Simulation summary

HfTiGeSi3 (C2), +0.5% uniaxial strain along [100]; PET-OMAD-S (machine-learned potential); volume: 15.3 Å³ per atom
ordered Hf$_{0.25}$Ti$_{0.75}$O$_2$ (Immm); PBEsol; theoretical minimum direct band gap: 2.122 eV
TiAl$_2$BaO$_6$ (P4/mmm); rigid-ion Morse (force field); volume: 10.7 Å³ per atom
Eu$_3$BaO$_4$ (Pm$\bar{3}$m); r²SCAN; net spin moment: 2.62 μB per atom